With r2SCAN meta-GGA, we obtain for BaHfS3 [P63mc] a net magnetic moment μ of 0.00 Bohr magnetons per atom.
Calculations on Al$_4$Sb$_2$O$_9$ [R$\bar{3}$] with r2SCAN meta-GGA yield a net magnetic moment μ of 0.00 Bohr magnetons per atom.
Calculations on W$_3$NiB$_3$ [Cmcm] with r2SCAN+rVV10 yield a net magnetic moment μ of 0.00 Bohr magnetons per atom.
Calculations on CaCd$_2$Sb$_2$ [P$\bar{3}$m1] with r2SCAN meta-GGA yield a net magnetic moment μ of 0.00 Bohr magnetons per atom.
Calculations on nadorite (PbSbO$_2$Cl) with r2SCAN+rVV10 yield a net magnetic moment μ of 0.00 Bohr magnetons per atom.
Calculations on MgAu2O4 [P2/m] with r2SCAN meta-GGA yield a net magnetic moment μ of 0.00 Bohr magnetons per atom.
Calculations on NbS$_2$Br$_2$ [P$\bar{1}$] with r2SCAN+D4 yield a net magnetic moment μ of 0.00 Bohr magnetons per atom.
With DFT (PBE), we obtain for PaPtP [P63/mmc] a net magnetic moment μ of 0.00 Bohr magnetons per atom.
With r2SCAN meta-GGA, we obtain for PrOs$_2$Si$_2$ [I4/mmm] (remark: 4f moments left out) a net magnetic moment μ of 0.00 Bohr magnetons per atom.
With r2SCAN+rVV10, we obtain for NaGaGeSe$_4$ [I$\bar{4}$] a net magnetic moment μ of 0.00 Bohr magnetons per atom.
With r2SCAN meta-GGA, we obtain for ScNb$_3$Ru$_4$ [R$\bar{3}$m] a net magnetic moment μ of 0.06 Bohr magnetons per atom.
With r2SCAN+rVV10, we obtain for KTa$_2$O$_5$ [Cmmm] a net magnetic moment μ of 0.00 Bohr magnetons per atom.
Calculations on NaAlTe$_2$ [I4/mcm] with r2SCAN+rVV10 yield a net magnetic moment μ of 0.00 Bohr magnetons per atom.
With r2SCAN+rVV10, we obtain for LaAu$_5$ [F$\bar{4}$3m] a net magnetic moment μ of 0.00 Bohr magnetons per atom.
Calculations on ScIn$_4$N$_5$ [Cmc2$_1$] with r2SCAN meta-GGA yield a net magnetic moment μ of 0.00 Bohr magnetons per atom.
Calculations on Tl2SiP2 [Ibam] with r2SCAN+rVV10 yield a net magnetic moment μ of 0.00 Bohr magnetons per atom.
With r2SCAN meta-GGA, we obtain for BaGa$_2$O$_3$S [Imm2] a net magnetic moment μ of 0.00 Bohr magnetons per atom.
With DFT (PBEsol), we obtain for Os2Au3GaAl2 [P4/mmm] a net magnetic moment μ of 0.00 Bohr magnetons per atom.
Calculations on ThAg$_2$P$_2$ [P$\bar{3}$m1] with r2SCAN meta-GGA yield a net magnetic moment μ of 0.00 Bohr magnetons per atom.
With r2SCAN+rVV10, we obtain for Ba3Ag2Te6 [Imm2] a net magnetic moment μ of 0.00 Bohr magnetons per atom.
Calculations on cesium metaarsenite [Pbcm] with r2SCAN meta-GGA yield a net magnetic moment μ of 0.00 Bohr magnetons per atom.
With r2SCAN+rVV10, we obtain for TlB$_2$N$_2$ [Pmc2$_1$] a net magnetic moment μ of 0.00 Bohr magnetons per atom.
With r2SCAN+rVV10, we obtain for cesium selenocyanate [R3m] a net magnetic moment μ of 0.00 Bohr magnetons per atom.
Calculations on KCaH$_3$ [Pnma] with r2SCAN+rVV10 yield a net magnetic moment μ of 0.00 Bohr magnetons per atom.
With r2SCAN+rVV10, we obtain for K2TeOF4 [Cmcm] a net magnetic moment μ of 0.00 Bohr magnetons per atom.
Calculations on Li$_4$MnZr$_2$I$_{12}$ [P$\bar{3}$1m] with r2SCAN+rVV10 yield a net magnetic moment μ of 0.00 Bohr magnetons per atom.
With r2SCAN+rVV10, we obtain for HgScGaI$_6$ [P312] a net magnetic moment μ of 0.00 Bohr magnetons per atom.
Calculations on Ca4GeSeS4 [I4] with HSE06 hybrid DFT yield a net magnetic moment μ of 0.00 Bohr magnetons per atom.
Calculations on Ac2RuZn [Amm2] with r2SCAN meta-GGA yield a net magnetic moment μ of 0.00 Bohr magnetons per atom.
Calculations on CaLa$_2$O$_4$ [Fd$\bar{3}$m] with r2SCAN meta-GGA yield a net magnetic moment μ of 0.00 Bohr magnetons per atom.
Calculations on CaY$_2$Ge [R$\bar{3}$m] with r2SCAN meta-GGA yield a net magnetic moment μ of 0.16 Bohr magnetons per atom.
With DFT (PBE), we obtain for Li2MgPt [Fm-3m] a net magnetic moment μ of 0.00 Bohr magnetons per atom.